Computed values

| Compound | System | Functional | Remark | Heat of reaction at 298 K (ΔH) [eV] |
|---|---|---|---|---|
| the reaction Cu(hfac)2(g) + 16/3 NH3(g) → Cu(s) + 3 C2H2(g) + 4 CO(g) + 8/3 N2(g) + 12 HF(g) | hfac: hexafluoroacetylacetonate | ωB97M(2) with measured sublimation enthalpies | the same calculation in ωB97M-V missed its lab check | 4.15 |